Calculated properties

formula & case & theory & remark & result \\
\hline
Si0.5Ge0.5(100)-(2×1), with one Cl on each dimer atom, after adsorbing 1.6 O per nm² & 1.23 nm² cell & r²SCAN+rVV10 & a rebuilt layer, which a real surface needn't reach; one random arrangement of the alloy & q_Ge from Bader analysis before modification, averaged over surface Ge that will bond to 1 added O 0.44 e; mean atoms-in-molecules (AIM) Bader charge after the modification for surface Ge having 1 added O in its coordination shell 1.10 e; d$_{bb}$(Ge–Ge), mean over intact back bonds, before modification, surface Ge bonded to 1 added O 2.447 Å; mean bond distance from surface Ge carrying 1 added O to its back-bonded Ge neighbours, intact bonds, after modification 2.433 Å \\
Si(100)-(2×1), with one H on each dimer atom, after replacing 3.4 H per nm² by Cl & 1.18 nm² cell & r²SCAN+rVV10 & - & q_Si from Bader analysis before modification, averaged over surface Si that will bond to 1 added Cl 0.68 e; mean atoms-in-molecules (AIM) Bader charge after the modification for surface Si having 1 added Cl in its coordination shell 0.67 e; d$_{bb}$(Si–Si), mean over intact back bonds, before modification, surface Si bonded to 1 added Cl 2.373 Å; mean bond distance from surface Si carrying 1 added Cl to its back-bonded Si neighbours, intact bonds, after modification 2.375 Å \\
hydroxylated β-Ga$_{2}$O$_{3}$(010) (terminal OH: 5.8 nm⁻², bridging OH: 5.8 nm⁻²) after 11.6 OH → F substitutions per nm² & 1.37 nm² supercell & r²SCAN+rVV10 & a rebuilt layer, which a real surface needn't reach & q_Ga from Bader analysis before modification, averaged over surface Ga that will bond to 1 added F 1.97 e; mean atoms-in-molecules (AIM) Bader charge after the modification for surface Ga having 1 added F in its coordination shell 2.00 e; ⟨d(Ga–O)⟩ of the intact back bonds before modification for surface Ga bonded to 1 of the added F atoms 1.841 Å; post-modification average Ga–O back-bond distance (unbroken bonds) at surface Ga sites with 1 added F 1.838 Å \\
initially unpassivated AlN(10$\bar{1}$0) with fluorine adsorbed to an areal density of 13.0 atoms/nm² & 0.93 nm² supercell & r²SCAN+rVV10 & a rebuilt layer, which a real surface needn't reach; not fully relaxed & q_Al from Bader analysis before modification, averaged over surface Al that will bond to 1 added F 2.47 e; mean atoms-in-molecules (AIM) Bader charge after the modification for surface Al having 1 added F in its coordination shell 2.52 e; ⟨d(Al–N)⟩ of the intact back bonds before modification for surface Al bonded to 1 of the added F atoms 1.852 Å; post-modification average Al–N back-bond distance (unbroken bonds) at surface Al sites with 1 added F 1.859 Å \\
restructured bare (001) surface of monoclinic HfO$_{2}$ following uptake of 8.5 HCl per nm² & 1.05 nm² supercell & r²SCAN+rVV10 & a rebuilt layer, which a real surface needn't reach & q_Hf from Bader analysis before modification, averaged over surface Hf that will bond to 1 added Cl 2.66 e; mean atoms-in-molecules (AIM) Bader charge after the modification for surface Hf having 1 added Cl in its coordination shell 2.71 e; ⟨d(Hf–O)⟩ of the intact back bonds before modification for surface Hf bonded to 1 of the added Cl atoms 2.116 Å; post-modification average Hf–O back-bond distance (unbroken bonds) at surface Hf sites with 1 added Cl 2.113 Å \\
Mo(110) surface carrying 3.6 adsorbed nitrogen atoms per nm², with no termination before adsorption & 0.84 nm² supercell & r²SCAN+rVV10 & - & q_Mo from Bader analysis before modification, averaged over surface Mo that will bond to 1 added N -0.07 e; mean atoms-in-molecules (AIM) Bader charge after the modification for surface Mo having 1 added N in its coordination shell 0.35 e; d$_{bb}$(Mo–Mo), mean over intact back bonds, before modification, surface Mo bonded to 1 added N 2.695 Å; mean bond distance from surface Mo carrying 1 added N to its back-bonded Mo neighbours, intact bonds, after modification 2.723 Å \\
rearranged form of bare β-Si3N4(0001), after replacing 2 N by 3 O at 5.3 places per nm² & 1.50 nm² supercell & r²SCAN+rVV10 & a rebuilt layer, which a real surface needn't reach; the slab may be too thin & mean Bader charge on the unmodified surface, lifted Si bonded to 4 added O 3.18 e; mean q$_{Bader}$(Si) after modification, lifted surface Si bonded to 4 added O atoms 3.24 e \\
initially clean InP(110) with 2.0 adsorbed HF molecules per nm² & 1.47 nm² supercell & r²SCAN+rVV10 & a rebuilt layer, which a real surface needn't reach & q_P from Bader analysis before modification, averaged over surface P that will bond to 1 added H -0.82 e; mean atoms-in-molecules (AIM) Bader charge after the modification for surface P having 1 added H in its coordination shell -0.01 e; ⟨d(P–In)⟩ of the intact back bonds before modification for surface P bonded to 1 of the added H atoms 2.509 Å; post-modification average P–In back-bond distance (unbroken bonds) at surface P sites with 1 added H 2.538 Å \\
hydroxylated α-cristobalite SiO$_{2}$(101) (4.9 single silanols/nm²) after adsorption of 4.9 HF/nm² & 1.63 nm² supercell & r²SCAN+rVV10 & - & q_Si from Bader analysis before modification, averaged over surface Si that will bond to 1 added F 3.35 e; mean atoms-in-molecules (AIM) Bader charge after the modification for surface Si having 1 added F in its coordination shell 3.37 e; ⟨d(Si–O)⟩ of the intact back bonds before modification for surface Si bonded to 1 of the added F atoms 1.618 Å; post-modification average Si–O back-bond distance (unbroken bonds) at surface Si sites with 1 added F 1.609 Å \\
initially bare NiAl(110), after adsorbing 13.0 H per nm² & 0.92 nm² cell & r²SCAN+rVV10 & - & q_Ni from Bader analysis before modification, averaged over surface Ni that will bond to 2 added H -1.81 e; mean atoms-in-molecules (AIM) Bader charge after the modification for surface Ni having 2 added H in its coordination shell -1.26 e; ⟨d(Ni–Al)⟩ of the intact back bonds before modification for surface Ni bonded to 2 of the added H atoms 2.448 Å; post-modification average Ni–Al back-bond distance (unbroken bonds) at surface Ni sites with 2 added H 2.485 Å \\
rearranged fluorinated wurtzite ZnO(10$\bar{1}$0) with surface F, after HF adsorption to a coverage of 1.5 nm⁻² & 1.34 nm² supercell & r²SCAN+rVV10 & a rebuilt layer, which a real surface needn't reach & q_O from Bader analysis before modification, averaged over surface O that will bond to 1 added H -1.25 e; mean atoms-in-molecules (AIM) Bader charge after the modification for surface O having 1 added H in its coordination shell -1.23 e; ⟨d(O–Zn)⟩ of the intact back bonds before modification for surface O bonded to 1 of the added H atoms 1.911 Å; post-modification average O–Zn back-bond distance (unbroken bonds) at surface O sites with 1 added H 2.027 Å \\
hydroxylated bixbyite In$_{2}$O$_{3}$(111), with 3.4 bridging OH per nm², after replacing 3.4 OH per nm² by F & 1.78 nm² supercell & r²SCAN+rVV10 & - & q_In from Bader analysis before modification, averaged over surface In that will bond to 1 added F 1.95 e; mean atoms-in-molecules (AIM) Bader charge after the modification for surface In having 1 added F in its coordination shell 1.97 e; ⟨d(In–O)⟩ of the intact back bonds before modification for surface In bonded to 1 of the added F atoms 2.200 Å; post-modification average In–O back-bond distance (unbroken bonds) at surface In sites with 1 added F 2.191 Å \\
initially adsorbate-free monoclinic ZrO$_{2}$($\bar{1}$11) after uptake of 1.5 HF per nm² & 1.33 nm² supercell & r²SCAN+rVV10 & - & q_O from Bader analysis before modification, averaged over surface O that will bond to 1 added H -1.21 e; mean atoms-in-molecules (AIM) Bader charge after the modification for surface O having 1 added H in its coordination shell -1.28 e; ⟨d(O–Zr)⟩ of the intact back bonds before modification for surface O bonded to 1 of the added H atoms 1.979 Å; post-modification average O–Zr back-bond distance (unbroken bonds) at surface O sites with 1 added H 2.193 Å \\
initially bare α-Al2O3(0001), after adsorbing 2.9 HBr per nm² & 1.37 nm² cell & r²SCAN+rVV10 & - & q_Al from Bader analysis before modification, averaged over surface Al that will bond to 1 added Br 2.55 e; mean atoms-in-molecules (AIM) Bader charge after the modification for surface Al having 1 added Br in its coordination shell 2.54 e; ⟨d(Al–O)⟩ of the intact back bonds before modification for surface Al bonded to 1 of the added Br atoms 1.687 Å; post-modification average Al–O back-bond distance (unbroken bonds) at surface Al sites with 1 added Br 1.787 Å \\
W(110) surface carrying 4.7 adsorbed hydrogen atoms per nm², with no termination before adsorption & 0.85 nm² supercell & r²SCAN+rVV10 & - & q_W from Bader analysis before modification, averaged over surface W that will bond to 1 added H -0.07 e; mean atoms-in-molecules (AIM) Bader charge after the modification for surface W having 1 added H in its coordination shell 0.09 e; d$_{bb}$(W–W), mean over intact back bonds, before modification, surface W bonded to 1 added H 2.717 Å; mean bond distance from surface W carrying 1 added H to its back-bonded W neighbours, intact bonds, after modification 2.722 Å \\
hydroxylated rutile SnO2(110), with 4.7 terminal OH and 4.7 bridging OH per nm², after adsorbing 1.6 HF per nm² & 1.29 nm² supercell & r²SCAN+rVV10 & sensitive to the slab's thickness & q_Sn from Bader analysis before modification, averaged over surface Sn that will bond to 1 added F 2.60 e; mean atoms-in-molecules (AIM) Bader charge after the modification for surface Sn having 1 added F in its coordination shell 2.65 e; ⟨d(Sn–O)⟩ of the intact back bonds before modification for surface Sn bonded to 1 of the added F atoms 2.078 Å; post-modification average Sn–O back-bond distance (unbroken bonds) at surface Sn sites with 1 added F 2.067 Å \\
initially bare cubic TaN(100), after replacing 5.2 N per nm² by 3 F each & 0.77 nm² cell & r²SCAN+rVV10 & a rebuilt layer, which a real surface needn't reach; r2SCAN+rVV10's magnetism here may be an artefact; the slab may be too thin; the starting surface has a lower form & mean Bader charge on the unmodified surface, lifted Ta bonded to 1 added F 1.65 e; mean q$_{Bader}$(Ta) after modification, lifted surface Ta bonded to 1 added F atoms 1.52 e; initial mean length of the Ta–N back bonds that survive modification, for surface Ta that ends up lifted and bonded to 1 added F 2.250 Å; average post-modification Ta–N bond distance over the unbroken backbonds of lifted surface Ta coordinated to 1 added F 2.171 Å \\
rearranged form of fluorinated rutile TiO2(110), with terminal F and bridging F, after replacing 1.7 O per nm² by 2 F each & 1.15 nm² supercell & r²SCAN+rVV10 & a rebuilt layer, which a real surface needn't reach; sensitive to the slab's thickness & mean Bader charge on the unmodified surface, lifted Ti bonded to 2 added F 2.41 e; mean q$_{Bader}$(Ti) after modification, lifted surface Ti bonded to 2 added F atoms 2.51 e; mean length of the intact back bonds to F, O before the modification (lifted surface Ti bonded to 2 F of the added atoms) 1.983 Å; mean length of the intact back bonds to F, O after the modification (lifted surface Ti bonded to 2 F of the added atoms) 1.952 Å \\
GaN(0001), with OH on three in four of the top Ga atoms and H2O on the rest, after adsorbing 5.7 HF per nm² & 1.05 nm² cell & r²SCAN+rVV10 & a rebuilt layer, which a real surface needn't reach; the polar slab has an unscreened field; the starting surface has a lower form & q_O from Bader analysis before modification, averaged over surface O that will bond to 1 added H -1.26 e; mean atoms-in-molecules (AIM) Bader charge after the modification for surface O having 1 added H in its coordination shell -1.28 e \\
Ag(111) surface carrying 20.8 adsorbed chlorine atoms per nm², with no termination before adsorption & 0.86 nm² supercell & r²SCAN+rVV10 & a rebuilt layer, which a real surface needn't reach & q_Ag from Bader analysis before modification, averaged over surface Ag that will bond to 3 added Cl 0.02 e; mean atoms-in-molecules (AIM) Bader charge after the modification for surface Ag having 3 added Cl in its coordination shell 0.30 e; d$_{bb}$(Ag–Ag), mean over intact back bonds, before modification, surface Ag bonded to 3 added Cl 2.880 Å; mean bond distance from surface Ag carrying 3 added Cl to its back-bonded Ag neighbours, intact bonds, after modification 2.873 Å \\
HBr-adsorbed a-InGaZnO$_{4}$ (7.7 HBr/nm², initially bare surface) & 1.16 nm² supercell & r²SCAN+rVV10 & a rebuilt layer, which a real surface needn't reach; one patch of a glass that a learned potential made & mean Bader charge on the unmodified surface, lifted In bonded to 3 added Br 1.84 e; mean q$_{Bader}$(In) after modification, lifted surface In bonded to 3 added Br atoms 1.56 e; initial mean length of the In–O back bonds that survive modification, for surface In that ends up lifted and bonded to 3 added Br 2.001 Å; average post-modification In–O bond distance over the unbroken backbonds of lifted surface In coordinated to 3 added Br 2.126 Å \\
initially bare Ru(0001), after adsorbing 7.9 Br per nm² & 0.76 nm² cell & r²SCAN+rVV10 & - & q_Ru from Bader analysis before modification, averaged over surface Ru that will bond to 1 added Br -0.06 e; mean atoms-in-molecules (AIM) Bader charge after the modification for surface Ru having 1 added Br in its coordination shell 0.13 e; d$_{bb}$(Ru–Ru), mean over intact back bonds, before modification, surface Ru bonded to 1 added Br 2.656 Å; mean bond distance from surface Ru carrying 1 added Br to its back-bonded Ru neighbours, intact bonds, after modification 2.650 Å \\
initially bare TiN(100), after replacing 2.8 N per nm² by 3 Cl each & 0.71 nm² cell & r²SCAN+rVV10 & a rebuilt layer, which a real surface needn't reach & q_Ti from Bader analysis before modification, averaged over surface Ti that will bond to 1 added Cl 1.83 e; mean atoms-in-molecules (AIM) Bader charge after the modification for surface Ti having 1 added Cl in its coordination shell 1.78 e; ⟨d(Ti–N)⟩ of the intact back bonds before modification for surface Ti bonded to 1 of the added Cl atoms 2.092 Å; post-modification average Ti–N back-bond distance (unbroken bonds) at surface Ti sites with 1 added Cl 2.077 Å \\